Simulation summary

r²SCAN with HSE06 band edges predicts that nitrogen replacing sulfur in La3MgAlS7 (P6_3, #173) (Wyckoff site 2b, x = 1/3, y = 2/3, z = 0.78) (remark: further charges may be stable) has an emission width at 300 K (electron capture at charge 0) of 0.43 eV.
DFT-r2SCAN gives TiNiBe4 (F-43m, #216) a nearest neighbours (Be–Be) of 2.16 Å, a nearest neighbours (Ni–Be) of 2.54 Å and a nearest neighbours (Ti–Be) of 2.54 Å.
DFT-r2SCAN gives a neutral missing tantalum atom in anosovite-type tantalum(V) nitride (8f site at (0, 0.13, 0.56), Ta-rich conditions) a unrelaxed formation energy of 14.20 eV and a change of net moment of 1 μB.
r²SCAN+rVV10 with HSE06 band edges gives fluorine replacing sulfur in As2SeS2 (P2_1/c, #14) (4e site (0.37, 0.63, 0.38)) (remark: further charges may be stable) a zero phonon line (hole capture at charge -1) of 1.18 eV, a relaxation energy (hole capture at charge -1) of 0.44 eV, a mean phonon energy (hole capture at charge -1) of 15 meV, a lower bound on the Huang Rhys factor (hole capture at charge -1) of 29.2, a classical barrier to nonradiative capture (hole capture at charge -1) of 0.31 eV and an emission peak if radiative (hole capture at charge -1) of 0.74 eV.
DFT-r2SCAN gives a (001)-oriented surface of SrIrGe3 (I4mm, #107) (terminated by half a plane of Sr over Ir) a work function of 2.25 eV.
DFT-r2SCAN gives a (001)-oriented surface of TiCuGe2 (P4/nmm, #129) (terminated by Ti over Ge) a work function of 3.56 eV.
DFT-r2SCAN predicts that the (001) surface of ZrIn2 (I41/amd) (ending in In over Zr) has a tensile surface stress averaged over directions of 2.3 N/m.
r²SCAN with HSE06 band edges gives O vacancy in Sr2Al2O5 (Ima2) (site 8c at 0.01 0.75 0.25, in the growth that favours it most) (remark: further charges may be stable) a formation energy with Fermi level at valence band top (charge +2) of -5.13 eV, a formation energy with Fermi level at valence band top (charge +1) of -2.08 eV and a formation energy with Fermi level at valence band top (charge 0) of 1.69 eV.